Simulation summary

The reaction O-Ge(OMe)3* + H2O → O-Ge(OH)(OMe)2* + MeOH (co-reactant's ligand exchange; following O-H* + Ge(OMe)4 → O-Ge(OMe)3* + MeOH; the grafted Ge is bonded to one O of the surface) on (101) surface of α-cristobalite SiO2 with 4.9 Q³ silanols per nm² (computational cell spanning 1.63 nm^2) was studied in r2SCAN+rVV10, where its length of the new Ge-O bond in the product equals 1.76 Å and its length of the new H-O bond in the product equals 0.98 Å.